First-principles data

crystal  case  method  remark  Bader charge of N (ground state) [e]  Bader charge of N (with the core hole, counting its charge) [e]  adsorbate's gain of Bader electrons with the core hole (which overstates the charge transfer)
AlN(0001), with three F for every four top Al atoms  N atom (bonded to 2 C and Si, and to Al of the surface) of intact adsorbed SiMe3(NMe2), coverage 1.00 per nm²  r²SCAN on r²SCAN+rVV10 geometries  the slab has an unscreened polarization field; a bond of the surface opens  -1.56  -1.35  0.16